Calculations on Ir6Ru2Cr (C2/m) (+1.6% biaxial strain parallel to (001)) with HSE yield a calculated band gap of 0.00 eV.
With HSE, we obtain for ZnRu4V3 (R-3m) a formation energy per atom of -0.48 eV per atom.